DFT results

a study of an altermagnet's splitting in HSE06 (with r2SCAN's k-mesh correction) predicts that calcium lutetium ruthenium oxide (Ca2LuRuO6) (space group P21/c) (remark: from a coarse k-mesh) has a HSE06 mean altermagnetic band splitting of 0.041 eV.

r2SCAN gives BaRaPo2 (space group P-3m1) a ρ of 6.59 g/cc, an E_hull (compound itself excluded from the hull) of 74 meV per atom and a cohesive energy of the solid of 3.72 eV per atom.